* cubic Ge₂In₂O₇ (Fd3̄m), Mg_In center, 1/8 substitution: DFT (PBEsol) calculated maximum gap around the Fermi energy 1.472 eV, calculated energy gap between occupied and unoccupied states 0.000 eV [lab value: undoped Ge2In2O7 (C2/m): band gap = 4.43 eV]
* monoclinic Al₂GaInO₆ (Cm), V_Al (q = 0) center (6-fold site), 30-atom supercell: HSE06@PBE calculated maximum gap around the Fermi energy 2.510 eV, calculated energy gap between occupied and unoccupied states 0.984 eV, total spin moment per cell 3 Bohr magnetons, maximum local spin moment 0.385 Bohr magnetons
* HfSiC2 (R3m), neutral C vacancy (next to 3 Hf and 1 Si), 28-atom cell: DFT (PBE) calculated maximum gap around the Fermi energy 0.409 eV, calculated energy gap between occupied and unoccupied states 0.332 eV
* monoclinic Al₃As₂Sb (Cm), V_As (q = 0) center, 30-atom supercell: LAK calculated maximum gap around the Fermi energy 0.413 eV, calculated energy gap between occupied and unoccupied states 0.000 eV
* monoclinic Mo₄S₃Se₂Te₃ (Cm), P_Se center (site 1 of 2), dopant: P, 25%: r²SCAN+rVV10 calculated maximum gap around the Fermi energy 0.229 eV, calculated energy gap between occupied and unoccupied states 0.000 eV
* rhombohedral CNNaO (R3m), V_N (q = 0) center, 52-atom supercell: DFT (PBE) calculated maximum gap around the Fermi energy 4.262 eV, calculated energy gap between occupied and unoccupied states 0.000 eV
* trigonal Cu₂GaInO₄ (P3̄m1), Cd_In center, 1/4 substitution: DFT (PBEsol) calculated maximum gap around the Fermi energy 0.638 eV, calculated energy gap between occupied and unoccupied states 0.000 eV
* rhombohedral BiSSbTe₂ (R3m), with +1% equibiaxial strain applied parallel to (0001): r²SCAN+D4 calculated maximum gap around the Fermi energy 1.016 eV, calculated energy gap between occupied and unoccupied states 1.016 eV
* rhombohedral Mg₃O₅Zn₂ (R3̄m), V_Zn (q = 0) center, 40-atom supercell: HSE03 calculated maximum gap around the Fermi energy 4.228 eV, calculated energy gap between occupied and unoccupied states 0.000 eV, total spin moment per cell 2 Bohr magnetons, maximum local spin moment 0.235 Bohr magnetons
* monoclinic MgSe₂Zn (Cm): DFT (PBE) calculated maximum gap around the Fermi energy 1.885 eV, calculated energy gap between occupied and unoccupied states 1.885 eV
* tetragonal BaO₆SrTi₂ (P4mm), Na_Sr center, 1/4 substitution: DFT (PBE) (remark: doubtful: the moment doesn't fit the electron count, so bands are partly filled on this k-mesh) calculated maximum gap around the Fermi energy 1.955 eV, calculated energy gap between occupied and unoccupied states 0.000 eV [lab value: Ba0.5Sr0.5TiO3 (alloy, Pm-3m): optical gap = 3.96 eV (film)]
* trigonal CdMg₄O₆Zn (P3̄m1), Zn_Cd (q = 0) center, 48-atom supercell: HSE06@PBE calculated maximum gap around the Fermi energy 4.135 eV, calculated energy gap between occupied and unoccupied states 4.135 eV